compound  space group  case  method  remark  result
amorphous InGaZnO4 of low density (5.53 g/cm³)  -  O atom (bonded to 2 In and 1 Ga; 2.78 Å from the defect) at an O vacancy holding one H (charge -1; as H on metal; the missing O was bonded to 3 In and 1 Ga; nearest metals Zn at 1.4 Å, In at 1.8 Å, In at 2.3 Å, Ga at 3.0 Å and Ga at 3.5 Å)  LAK on r2SCAN geometries  such values missed their lab check; a learned potential made the glass; metals trap two of the electrons, and in HSE06 such forms are almost never as stable as charge +1; includes a lasting rearrangement of the glass; the sign means little, as η is near 1  ¹⁷O quadrupolar coupling constant C_Q -4.31 MHz
a parallel bilayer of WS2 in AbA BcB stacking  -  under a vertical pressure of 4 GPa, sites lettered from the bottom, anions in capitals  DFT-LDA  not checked against measurements  interlayer separation measured between the facing planes of atoms 2.630 Å; electrostatic potential of the top vacuum region relative to the bottom one -137.9 mV; interlayer shear mode (SM) frequency for rigid layers 30.1 cm-1; rigid-layer breathing mode frequency 48.7 cm-1; energy spacing between the highest and second-highest valence bands at K 166 meV; average electrostatic potential at the top-layer atoms relative to the bottom-layer atoms -135.6 mV
nickel monosilicide (NiSi)  Pnma, #62  neutral Ni vacancy, rich limits set by the pure elements or spontaneous vacancies, ignoring other compounds  RPBE on r2SCAN geometries  not checked against measurements  formation energy in the Ni-rich limit 1.89 eV; formation energy in the Si-rich limit 0.97 eV
4H-silicon carbide  P6_3mc, #186  Mo in an interstitial position, in its lowest form at each charge  HSE06 hybrid DFT  the spin is unsure; not checked against measurements  lowest principal value of the force dipole tensor at defect charge q = +2, Fermi level at the top of the valence band (positive when it dilates the crystal) 8.3 eV; middle principal elastic dipole moment at charge +2, Fermi level at VBM (sign convention: positive expands the crystal) 24.8 eV; maximum eigenvalue of the elastic dipole tensor Pij for q = +2 and EF = E_VBM (positive = expansive) 29.2 eV
Mo  Im-3m  Ru migration by the vacancy mechanism, path: the lowest for long-range travel, on Mo's site, paired with a vacancy of Mo  r2SCAN meta-GGA  a rival form or path lies close; the same calculation in PBEsol missed its lab check  lowest principal value of the elastic dipole difference, saddle point minus orientation-averaged ground state (positive = expansive) -3.8 eV; ΔP2 (ΔP1 ≤ ΔP2 ≤ ΔP3), principal values of the saddle-point elastic dipole minus the orientation-averaged ground-state dipole, positive = expansive 1.7 eV; largest principal value of the saddle-point elastic dipole tensor relative to the orientationally averaged ground-state dipole tensor (positive for lattice expansion) 2.2 eV
non-crystalline In-Zn oxide of metal composition In:Zn = 1:1  -  nearest metal to an H on metal at interstitial H (charge -1)  r2SCAN ΔSCF  not checked against measurements; a learned potential made the glass; without the cell's charged background, about 0.2 eV higher per unit of positive charge; some sites include a lasting rearrangement of the glass; most sites probably have a lower form  mean In 3d core-level binding-energy shift over 6 In sites (relative to the In mean in the defect-free film) -0.09 eV; In 3d XPS binding-energy shift from the element's average in the defect-free film (lowest of 6 sites occupied by In) -0.43 eV; In 3d core-level binding energy shift relative to the In average in the defect-free film (maximum over 6 sites where the atom is In) 0.41 eV
ZrO2  P42/nmc  Sb on Zr's site  G0W0@r2SCAN + r2SCAN relaxation energies  the host's gap may be too narrow; not converged with the cell's size; not checked against measurements  ε(+/-) − Ev 3.63 eV
amorphous mixed oxide of indium, gallium and zinc in the atomic proportions 10:1:1  -  O atom (bonded to 2 In and 1 Zn; 3.13 Å from the defect) at an O vacancy (charge +2; the missing O was bonded to 3 In; nearest metals In at 2.1 Å, In at 2.3 Å, In at 2.5 Å, In at 2.9 Å and In at 3.4 Å)  HSE06 on r2SCAN geometries  such values missed their lab check; a learned potential made the glass  ¹⁷O quadrupolar coupling constant C_Q 5.81 MHz
Ti(C6H6)/TiN(100) with mixed N/Ti termination  -  -  rev-vdW-DF2  -  shortest Ti-N distance (adsorbate Ti, surface N) 1.90 Å; shortest titanium-titanium bond from adsorbate to surface 2.78 Å; largest Ti-C bond length inside the adsorbate 2.38 Å; longest carbon-carbon bond length in the adsorbate 1.46 Å
Ti(OMe)4 adsorbed on bare Ge(100), with buckled dimers (p(2×2))  -  coverage 0.78 per nm², intact  rev-vdW-DF2//r2SCAN+rVV10  the same calculation in r2SCAN+rVV10 missed its lab check; counts from the monomer, though the vapour can be largely dimers  E_slab+ads − E_slab − E_ads,free -1.09 eV
free-standing (100) slab of tetragonal (P42/nmc) HfO2 with 16 cation layers  -  indexed on a 3.6 × 3.6 × 5.2 Å cell, bare  PBEsol on r2SCAN+rVV10 geometries  not checked against measurements  γ_surf (mean of both faces) 1.3 J/m2; excess energy over the monoclinic bulk crystal (space group P21/c) 324.4 meV per cation; energy of the parent bulk crystal relative to the bulk monoclinic (P21/c) phase 134.8 meV per cation; size of the vacuum-level shift from one face to the other 0.00 eV
bare (100)-oriented silicon surface with asymmetric dimers in a primitive (2×2) pattern  -  C atom (in CHO2; bonded to H and 2 O) of reacted HCOOH (split into CHO2 (on Si) and H (on Si)), coverage 0.85 per nm²  r2SCAN ΔSCF on r2SCAN+rVV10 geometries  not checked against measurements; other products may be lower  initial-state part of the C 1s shift (relative to C bonded to H and 2 O in gaseous HCOOH) 0.36 eV
InRuSc2  P4/mmm, #123  -  r2SCAN + spin-orbit coupling  not checked against measurements  combined area of the spin-up and spin-down Fermi surfaces 16.7 Å⁻²; average Fermi velocity 6.85 ×10⁵ m/s; electronic density of states at the Fermi energy, N(EF) 0.307 states/(eV atom)
gas-phase DEA channel As(SH) + e⁻ → As⁻ + SH  -  -  B2GP-PLYP-D3(BJ)//ωB97X-D3(BJ)  not checked against measurements  reaction threshold energy from thermochemistry at 0 K 1.73 eV
sapphire (alumina)  -  O self-interstitial adjacent to the O self-interstitial, in its lowest form at each charge  HSE06 hybrid DFT  not checked against measurements  ΔEf (q = 0) at a hydrostatic volume change ΔV/V0 = -1.5% 611 meV; ΔEf (q = 0) at a hydrostatic volume change ΔV/V0 = +1.5% -600 meV; change in defect formation energy at -2% biaxial strain in the (001) plane for charge state 0 539 meV; change in defect formation energy at +2% biaxial strain in the (001) plane for charge state 0 -707 meV; strain-induced shift in formation energy for the lowest-energy defect orientation, uniaxial stress along [100], -1% strain, q = 0 106 meV; strain-induced shift in formation energy for the lowest-energy defect orientation, uniaxial stress along [100], +1% strain, q = 0 -132 meV
monoclinic arsenic triselenide  -  B in an interstitial position  DD-RSH-CAM  a lower state may be missing; this method missed its lab check on levels  PL FWHM (300 K, hole capture, initial charge 0) 0.39 eV
α-quartz SiO2(0001) with 9.7 geminal silanols per nm²  -  etch step (*O)2Si(OH)2 + HF(g) → (*O)SiF(OH)2 + *OH (HF breaking the Si-O back bond), 1.44 nm² cell  r2SCAN+rVV10  this method missed its lab check on barriers  activation energy from the adsorbed state 1.56 eV; energy of the transition state relative to the isolated reactants 0.98 eV; reverse barrier 1.00 eV
zinc-blende GaAs  F-43m  B on As's site, charge 0, C3v symmetry, local vibrational mode: the highest of 2, 2-fold degenerate  r2SCAN meta-GGA  -  mode kinetic energy fraction on the defect B 0.92; squared amplitude of the normalized mass-weighted eigenvector on a Ga atom 2.08 Å from the defect B, largest of 3 such values 0.03; 2nd largest fractional contribution to the mode kinetic energy among the 3 Ga neighbours 2.08 Å away from the B of the defect 0.03; 3rd largest fractional contribution to the mode kinetic energy among the 3 Ga neighbors 2.08 Å away from the B of the defect 0.03
nickel monoaluminide (NiAl)  Pm-3m, #221  Mg on Ni's site at the antiphase boundary on (110), with a shift of 1/2[1-11], after sliding sideways from the ideal structure  r2SCAN meta-GGA  not checked against measurements  segregation energy at the site closest to the fault plane (negative = bound) -0.427 eV
the aqueous cleavage of the Si-Si bond of SiH2(OH)-SiF3 (a cluster model of silicon) by F⁻  -  3 further explicit waters, etchant at 1 mol/L, associative path  PBE0-D3(BJ)/SMD//B3LYP-D4  this method missed its lab check  Gibbs energy of the fourth transition state relative to the separated reactants (Si-O forms and H transfer, 25 °C) 15.4 kJ/mol; G_rel of the product complex (25 °C, reference: infinitely separated reactants) -55.6 kJ mol⁻¹
H_i defect in amorphous In-Ga-Zn oxide, cation ratio In:Ga:Zn = 3:1:1  -  168-atom sample no. 8  HSE06 (relaxed in HSE06)  a learned potential made the glass; the activation energy is too high, to judge by measurements  long-range migration enthalpy Em from the ground-state site, q = +1 1.58 eV
C at the (10-11)[1-210] symmetric tilt grain boundary in hcp Ru  -  one solute atom per 0.66 nm²  r2SCAN meta-GGA  this method missed its lab check  E_seg at the most stable segregation site, relative to an interstitial site in bulk Ru (negative if bound) -0.45 eV
Al(C2H5)3Cl* → Al(C2H5)2Cl* + C2H5* on Al/Sc-terminated Al3Sc(111)  -  -  harmonic transition-state theory on rev-vdW-DF2  this method missed its lab check on barriers  lg(k_fwd/s⁻¹) at 200 °C 8.1; lg(k_fwd/s⁻¹) at 300 °C 8.8; lg(k_fwd/s⁻¹) at 400 °C 9.4; base-10 logarithm of the per-site reverse rate constant in s⁻¹ at 300 °C and unit coverages 3.0
gas-phase dissociation Co(NMe2)2 → Co(NMe2) + NMe2  -  -  r2SCAN-D4//ωB97X-D3(BJ)  not checked against measurements; a ground state's spin is unsure  bond cleavage energy at 0 K 2.91 eV